RuNiSi [P4/nmm] was studied in GGA-PBEsol (remark: without LO-TO splitting), where its top optical phonon equals 420 cm-1.
AlLa2O6Ru [No. 148] was studied in MACE-MPA-0 (machine-learned potential) (remark: without LO-TO splitting), where its top optical phonon equals 614 cm-1.
Re3Ta5 [No. 123] was studied in PET-OMat-S (machine-learned potential) (remark: without LO-TO splitting), where its top optical phonon equals 205 cm-1.
Within PET-OMat-S (machine-learned potential), Ti5Co [P4/mmm] (remark: without LO-TO splitting) is found to have a top optical phonon of 282 cm-1.
Within r²SCAN, ordered AuGaS1.5Te0.5 [No. 5] (remark: without LO-TO splitting) is found to have a top optical phonon of 344 cm-1.
Within PET-MAD-S 1.6 (machine-learned potential), BrCl6K [No. 12] (remark: without LO-TO splitting) is found to have a top optical phonon of 469 cm-1.
Within PET-OMAD-S (machine-learned potential), GaAlBP3 [Cm] (remark: without LO-TO splitting) is found to have a top optical phonon of 682 cm-1.
Within PET-OMAD-S (machine-learned potential), ordered LaAl0.75In0.25 [No. 12] (remark: without LO-TO splitting) is found to have a top optical phonon of 292 cm-1.
S2SnSr [No. 26] was studied in PET-OMAD-S (machine-learned potential) (remark: without LO-TO splitting), where its top optical phonon equals 253 cm-1.
LiTaOsSn [F-43m] was studied in r²SCAN (remark: without LO-TO splitting), where its top optical phonon equals 415 cm-1.
CNb2Sb MAX phase [No. 194] was studied in HSE (remark: without LO-TO splitting), where its top optical phonon equals 615 cm-1.
As5BGa2In2 [No. 160] was studied in MACE-MPA-0 (machine-learned potential) (remark: without LO-TO splitting), where its top optical phonon equals 462 cm-1.
Within MACE-MPA-0 (machine-learned potential), CLi2P2 [No. 139] (remark: doubtful: it relaxed to a cell whose proportions differ from the given one's by over 8%; without LO-TO splitting) is found to have a top optical phonon of 1135 cm-1.
NiPdPt4 [No. 65] was studied in EAM (force field) (remark: without LO-TO splitting), where its top optical phonon equals 204 cm-1.
Within LDA+U, cubic perovskite KO3U (remark: doubtful; without LO-TO splitting) is found to have a top optical phonon of 523 cm-1.
AgO6Ra2Re [No. 225] was studied in PET-MAD-S 1.6 (machine-learned potential) (remark: without LO-TO splitting), where its top optical phonon equals 713 cm-1.